First-principles data

According to DFT (PBE), the (100) surface of tetragonal LaC2 in I4/mmm (7.8 Å film) has a work function of 2.67 eV.
At the PBE+D3(BJ) level, Ga4Te2SeS in P3m1 shows a lattice constant a of 3.898 Å and a lattice constant c of 16.13 Å.
According to PET-OMAD-S (machine-learned potential), V substituting for Ta in TaNb3C4 in Pmm2 (1 in 4) has a substitution energy of 0.54 eV.
According to PBE0, a neutral O vacancy (V_O) (next to 1 Al) in Al4SnO8 in C2/m, No. 12 (26-atom cell) has a theoretical widest gap near the Fermi level of 3.981 eV and a theoretical gap between filled and empty levels of 3.981 eV.
According to DFT (r2SCAN), a neutral Al vacancy (V_Al) in 2H delafossite CuAlO2 (under -2.4% of biaxial strain in the (0001) plane, 32-atom cell) has a net spin moment of the cell of 3 μB and a largest spin moment on one atom of 0.237 μB.
According to vdW-DF-cx, the (100) face of In4AlP2As3 in I-4m2, No. 119 (8.4 Å film) has an ionization energy of 5.06 eV.
At the hybrid DFT (HSE06) level, Mg3ZnO4 in Pm-3m (remark: doubtful: it includes the strain energy of another functional's geometry) shows an energy of mixing from MgO and ZnO in the Fm-3m structure of -3.161 meV/atom.
At the DFT (PBE) level, the (010) surface of NaY2ScS4 in C2/m (3.9 Å film) shows a theoretical band gap of 0.00 eV.
At the DFT (PBEsol) level, Al substituting for Sn in a sheet of SnSb2Te4 (under +1% of biaxial strain in its plane, 1 in 4) shows a work function of 4.50 eV.
According to DFT (PBEsol), Sn2CGe in P6_3mc, No. 186 has a formation energy of 0.65 eV/atom.
At the DFT (PBEsol) level, Ni on the Co site (Ni_Co) (site 2 of 2) in TaMoCo6 in P-6m2, No. 187 (1 in 18) shows a density of states within about 0.4 eV of the Fermi level of 0.935 states/eV per atom, a spin polarisation near the Fermi level of -1.82 % and a largest spin moment on one atom of 0.135 μB.
According to DFT (PBE), Fe6AlInC2 in Fm-3m, No. 225 has a density of states within about 0.4 eV of the Fermi level of 0.959 states/eV per atom, a spin polarisation near the Fermi level of -39.28 % and a largest spin moment on one atom of 1.089 μB.
At the DFT (PBEsol) level, Li3Bi in Immm, No. 71 shows a lattice constant a of 4.701 Å, a lattice constant b of 4.702 Å, a lattice constant c of 6.637 Å, a density of 5.201 g/cm³, a mean distance to the nearest neighbour of 2.877 Å and a mean distance from Bi to its 8 nearest neighbours of 2.877 Å. Experimentally, Li3Bi (cubic, Fm-3m) has a density of 5.03 g/cm³ (X-ray).
At the DFT (PBEsol) level, a (0001)-oriented film of Si3N4 (about 7 Å thick, with As for the outermost N) shows a mean distance to the nearest neighbour of 1.789 Å, a height between the outermost atoms of 8.264 Å and a distance from a replaced site to the nearest atom of the rest of the film of 2.813 Å.
At the DFT (PBE) level, Sc2AlGaO6 in R3, No. 146 shows an energy of mixing from ScAlO3 and ScGaO3 in the R3c structure of 4.606 meV/atom.
According to DFT (PBE), the (100) surface of SrBiO2I in Cmcm (11.7 Å film) has an ionization energy of 5.82 eV.